Simulation summary

At the r2SCAN+rVV10//rev-vdW-DF2 level, the reaction Mo(CH2CHCH2)Cp(CO)2* → Mo(CH2CHCH2)Cp(CO)* + CO* on Mo(321) precovered with 1.8 (Cp) per nm² (1.67 nm² cell) (remark: the same calculation in rev-vdW-DF2 missed its lab check on clean surfaces' barriers) shows an energy of the transition state relative to the gas-phase reactant of -5.39 eV.
According to rev-vdW-DF2, the reaction chd* → cyclo[CH2CHCHCHCHCH]* + H* on Ru(0001) precovered with 3.1 Me-amd per nm² (1.59 nm² cell, Me-amd: N,N'-dimethylacetamidinate, chd: 1,3-cyclohexadiene) (remark: this method missed its lab check on clean surfaces' barriers; any barrier to entering the layer is left out) has an energy of the transition state relative to the gas-phase reactant of 0.18 eV.
At the rev-vdW-DF2 level, CH₃OH(ads) → CH₂OH(ads) + H(ads) on MeCp-covered Ir(111) (1.9 MeCp/nm²) (slab cell with a surface area of 1.61 nm²) (remark: this method missed its lab check on clean surfaces' barriers; any barrier to entering the layer is left out) shows an energy of the transition state relative to the gas-phase reactant of 0.22 eV.
According to RPBE//rev-vdW-DF2, Ni(CH₂CHCH₂)₂(ad) → Ni(CH₂CHCH₂)(CH₂CHCH)(ad) + H(ad) on Al/Ni-terminated NiAl(110) precovered with CH₃CH(CH₂)CH₃ at 2.1 × 10¹⁴ cm⁻² (slab cell with a surface area of 0.94 nm²) has an energy of the transition state relative to the gas-phase reactant of 1.68 eV and an energy of the transition state less that on the clean surface, both relative to the gas of 0.37 eV.